Within AM05, the (010) surface of YHfNi2Al4 [Amm2] (4.1 Å film) is found to have an electronic density of states near the Fermi level (within about 0.2 eV) of 0.828 states/eV per atom.
A (010) film of WSi2C3 (about 14 Å thick (on the ordered crystal's own axes), with Ge for the outermost C) was studied in HISS, where its electronic density of states near the Fermi level (within about 0.2 eV) equals 0.185 states/eV per atom.